Simulation summary

## monoclinic neodymium tantalate (NdTaO$_4$) in #13
r2SCAN results
remark: 4f levels left out
distance to the convex hull: 0.0 meV atom⁻¹
calculated density: 8.13 g/cm3
DFT+SOC formation energy: -3.481 eV per atom

## orthorhombic Sr$_2$LaAu$_3$ in #65
r2SCAN results
real permittivity ε′ at 633 nm: -7.9
ε$_2$ at 633 nm: 8.1